Computed values

When the gas-phase protolysis CrO2Cl2 + N2H4 → CrO2(NH2NH)Cl + HCl is calculated with ωB97X-D3(BJ), the d(Cr-Cl) for the reacting bond of reactant 1 is 2.11 Å, the Mayer bond index for the Cr-Cl bond that reacts in the first reactant is 1.05, the net charge on the Cr atom in reactant 1 by Hirshfeld partitioning is 0.70 e, the H–N bond length (reacting bond, second reactant) is 1.02 Å and the Mayer's bond order for the reacting hydrogen-nitrogen bond in the second-listed reactant is 0.99.
When the hydrolysis of the Si–O bond of Si(CH3)(OH)2-OSiH3 (a low-k organosilicate cluster model) in aqueous solution (6 additional explicit water molecules, pure water, associative mechanism) is calculated with PBE0-D3(BJ)/SMD//B3LYP-D4 (remark: this method missed its lab check; in ωB97M-V/SMD it lies below a neighboring minimum, so is no barrier from that side), the first transition-state Gibbs energy referenced to infinitely separated reactants (silicon–oxygen bond formation and 2 hydrogen transfers, 25 °C) is 84.0 kJ/mol.
We ran RPBE//rev-vdW-DF2 on Si3H8* → SiH3SiH2* + SiH3* on silicon-terminated tetragonal WSi2(112) with 9.6 preadsorbed CO/nm² (cell cross-section 1.24 nm^2) (remark: the surface itself rearranges; the layer rearranges into a lower form than its reference; an adsorbed state may be short-lived; the layer has a lower arrangement that the search missed; counts from the reactant's rearranged layer; the search may have missed a lower arrangement of the layer; may include a further rebuilding of the surface; the layer is metastable; a lower path may have been missed; no saddle, and the path may rise further) and found that its height of the proposed path's energy maximum above the individually adsorbed products is 2.75 eV.
When S trapped at a vacancy of Au in cubic purple plague [Fm-3m, no. 225] (sulfur with 8 Al in its first coordination shell) is calculated with r²SCAN, the energy quantum of the softest of the three localised sulfur vibrations with the host held fixed is 12 meV, the S vibrational energy ħω (middle of three modes, frozen host lattice) is 12 meV and the highest vibrational mode energy ħω of S (host atoms fixed) is 12 meV.
We ran r²SCAN+rVV10 on the band of the in-plane vibration of H bonded to three Rh (mixed with the up-and-down vibration of H bonded to three Rh; the higher in wavenumber of 2 such; one mode per cell) at the reacting site after the step SiH2Cl* → SiH2* + Cl* (earlier: SiH2Cl2 dissociates at its bond to Cl) on clean (111) surface of rhodium (supercell cross-section 1.0 nm²) (remark: such values missed their lab check in r2SCAN+rVV10; the product may have lower forms) and found that its band position (harmonic approximation) is 719 1/cm and its harmonic band position after H → D exchange is 509 1/cm.
When the band of the antisymmetric N-H stretch of weakly hydrogen-bonded NH2 bonded to Si (2 modes per cell) at the reacting site after the step Ru(dmbd)(CO)3 → Ru(dmbd)(CO)2* + CO (dmbd = 2,3-dimethylbutadiene) on β-Si3N4(0001) with 6.0 NH2 and 6.0 NH per nm² (1.5 nm² cell) is calculated with rev-vdW-DF2 (remark: not checked against measurements; the product may have lower forms), the IR intensity per cell from the dynamic dipole normal to the surface is 0.2 km/mol.
We ran rev-vdW-DF2//r²SCAN+rVV10 on NH2 adsorbate on Ge(111) with a complete Ge–H termination layer (coverage 0.80 per nm², reacted: NH3 (with H from the surface, unbound)) (remark: not checked against measurements; other products may be lower) and found that its ΔE_ads, reactive, from the gas phase (exothermic < 0) is -2.09 eV.
When a free-standing 1.19 nm thick (110) film of orthorhombic zirconium disilicide [Cmcm, no. 63] (20 atomic planes, both surfaces truncated at the Si plane 0.37 Å above the next Si plane, current in the [1-10] direction at 300 K) is calculated with RPBE on rescaled r²SCAN geometries (remark: not checked against measurements), the width-normalised ballistic conductance for a chemical potential shift of -0.2 eV is 3.53 G₀/nm, the width-normalised ballistic conductance for a chemical potential shift of -0.1 eV is 3.21 G₀/nm, the width-normalised ballistic conductance for a chemical potential shift of +0.1 eV is 3.88 G₀/nm and the width-normalised ballistic conductance for a chemical potential shift of +0.2 eV is 3.70 G₀/nm.
When the N-Ga pair (N(O)–Ga(In)) in bixbyite indium oxide [Ia-3, no. 206] (charge +2, C1 symmetry, local vibrational mode: the 2nd highest of 2, mainly a stretch of Ga-N) is calculated with r²SCAN (remark: its lab check passed, but had no case like this; may lie within the host's longitudinal optical band), the harmonic wavenumber ν̃ is 635 1/cm.
When C2 dissociation (C2* → 2 C*) on the Al termination of Ni2Al3(10-11) is calculated with rev-vdW-DF2 (remark: this method missed its lab check; the saddle has no imaginary mode on a rigid slab; a much lower path may exist), the barrier height from the adsorbed reactant to the transition state is 1.94 eV.
When a surface O atom (bonded to 2 Ti, and to Hf of the adsorbate; 1.4 Å below the adsorbate-free surface's top heavy atom) beside intact adsorbed Hf(OMe)4 on hydroxylated anatase TiO2(001), with 4.7 terminal OH per nm² (coverage 0.78 per nm²) is calculated with r²SCAN on r²SCAN+rVV10 geometries (remark: the real surface's full reconstruction is left out), the O Bader charge (ground state) is -1.18 e and the O Bader charge (core-hole state, incl. hole charge) is -0.76 e.
We ran r²SCAN on C on O's site next to interstitial H in alpha-Al2O3 [R-3c] (net spin 0 μB at charge +1 and 1 μB at charge 0) (remark: a lower electronic state was found; one vibration describes it poorly; such values missed their lab check) and found that its HR factor, q = +1, starting at the q = 0 geometry is 22, its effective phonon energy ħΩ in charge state +1, along the +1/0 configuration coordinate is 61 meV, its HR factor, q = 0, starting at the q = +1 geometry is 70 and its effective phonon energy ħΩ in charge state 0, along the +1/0 configuration coordinate is 61 meV.